Si(100)-(2×1), with one Cl on each dimer atom, one impact of a neutral 50 eV Ar atom, incident at 55° from the normal, on a line that passes 1.76 Å from Cl 1.9 Å above the top and 0.50 Å from Cl 1.9 Å above the top, slab at 0 K by PBEsol on r²SCAN geometries (remark: not checked against measurements; one trajectory, not a mean) -> lasting energy change (of the relaxed slab and whatever left it, at rest, over the untouched slab and the free projectile) 4.31 eV